First-principles data

| Formula | Space group | System | Method | Remark | Result |
|---|---|---|---|---|---|
| VCu | Pmma | - | vdW-DF | - | ΔE$_{f}$ 0.12 eV/atom |
| tetragonal Mg$_{3}$YCa$_{2}$ | P4/mmm, tetragonal | - | optB88-vdW | - | density of states within about 0.2 eV of the Fermi energy 1.046 states/eV per atom |
| Ti2CrSiC4 | P3m1 | - | r²SCAN+SOC | - | max. atomic spin moment m$_{s}$ 2.130 μB; maximum absolute m$_{orb}$ over all atomic sites 0.022 μB |
| BaAgAuF6 | C2, No. 5 | +6.75% shear strain between [001] and [010] | HSE06 hybrid DFT | doubtful: the k-points may have missed a band edge, or a crossing of bands | calculated bandgap 2.67 eV |
| hexagonal SnSc$_{3}$ | P6$_{3}$/mmc, hexagonal | - | DFT-LDA | - | calculated bandgap 0.00 eV |
| tetragonal SnZrBa$_{2}$N$_{4}$ | I$\bar{4}$, tetragonal | - | PET-OMAD-S (machine-learned potential) | - | arithmetic mean of the Voigt and Reuss shear moduli 21.74 GPa; Hill Young's modulus E$_{H}$ 59.52 GPa; C$_{11}$ 171.3 GPa; C$_{12}$ 63.96 GPa; C$_{13}$ 72.08 GPa; C$_{33}$ 62.57 GPa |
| LuSb2O4Cl | P4/mmm | +1.6% biaxial strain in the (100) plane | r²SCAN+D3(BJ) | - | static dielectric constant ε$_{0}$ 38.2 |
| rhombohedral Ti$_{2}$Pt$_{2}$GePb | R3m, rhombohedral | - | r2SCAN meta-GGA | - | ΔE$_{f}$ -0.78 eV/atom |